{"compound": "Lu2 O7 Ta1 Y1", "space_group": "#63", "system": "+2.25% (001) biaxial strain, out-of-plane dimension fixed", "method": "PBEsol", "mean electron mass [m_e]": 1.08}
{"compound": "F6 In1 Tl1", "space_group": "#148", "system": "lattice fixed to that of TlGaF6", "method": "HSE06", "mean electron mass [m_e]": 0.52}
{"compound": "rhombohedral selenium", "space_group": "#148", "system": "at 4.5 gigapascals", "method": "HSE06+D3", "remark": "doubtful", "mean electron mass [m_e]": 0.27}
{"compound": "ordered CsLaS0.5Se1.5", "space_group": "#156", "method": "PBEsol", "mean electron mass [m_e]": 0.58}